Simulation summary

compound; case; method; remark; log10 of the uptake rate on Ru(0001) over that on crystalline HfO2 (150 °C); log10 of the uptake rate on Ru(0001) over that on crystalline HfO2 (250 °C); log10 of the uptake rate on Ru(0001) over that on crystalline HfO2 (350 °C)
bare Ru(0001) versus hydroxylated monoclinic HfO2(-111), with 2.3 terminal OH and 2.3 bridging OH per nm²; initial uptake of bis(cyclopentadienyl)ruthenium with no inhibitor, partial pressure of the precursor: 10 Pa; transition-state theory on optB88-vdW//r2SCAN+rVV10 (no better than guessing on published processes); "r2SCAN+rVV10 missed its lab check on sticking probabilities; first steps on ideal surfaces, not a film's selectivity; the reference surface relaxed to a lower form; this approach missed its lab check on selectivity; uptake on Ru(0001) may be too high; uptake on crystalline HfO2 may be too high"; 15.7; 13.5; 12.0